## CdSe₅Sn₄ (I4/m)
LDA results
V/N: 24.9 A^3/atom

## In₄N₅Y (I-4m2)
TM results
V/N: 16.1 A^3/atom

## Al₂As₃In₂P (Amm2)
PET-OMAD-S (machine-learned potential) results
V/N: 24.7 A^3/atom

## Sr2CuS3 (Immm)
GGA-PBEsol results
V/N: 22.8 A^3/atom